Formula & Space group & System & Theory & Result \\
\hline
orthorhombic Mg1 Sb2 Sn2(110) & #36 & 9.1 Å thick layer & hybrid DFT (HSE06) & calculated band gap 0.29 eV \\
orthorhombic ordered LaP0.25Sb0.25As0.5 & #65 & - & SevenNet-l3i5 (machine-learned potential) & bulk modulus B 64 GPa \\
GeO & - & sheet & WC & electron affinity (EA) 3.00 eV \\
tetragonal As3 Ba2 La4 N2(101) & #139 & 9.5 Å thick layer & hybrid DFT (HSE06) & calculated band gap 0.00 eV \\